We ran r²SCAN on ZrPtAu (I4mm, no. 107) and found that its volume per atom is 18.1 Å3/atom. When CuNiAsO4 (P-1) is calculated with r2SCAN+U, the volume per atom is 13.5 Å3/atom. When V3Tc2Al (Cmmm) is calculated with r²SCAN, the volume per atom is 13.8 Å3/atom. When Sc₂SiTe (R3̄m, no. 166) is calculated with r2SCAN+rVV10, the volume per atom is 22.9 Å3/atom. When Ti₄PbC₃ (R3̄m, no. 166) is calculated with r²SCAN, the volume per atom is 12.8 Å3/atom. When Co₆Ir₄Zn₂Ga₇Al (C2/m, no. 12) is calculated with GGA-PBEsol, the volume per atom is 12.4 Å3/atom. When Tl₂InTi₁₅O₁₂Te₆ (Amm2, no. 38) is calculated with r²SCAN, the volume per atom is 17.2 Å3/atom. We ran r²SCAN on BaSr₂Ca₂Si₂N₆ (C2/c, no. 15) and found that its volume per atom is 16.1 Å3/atom.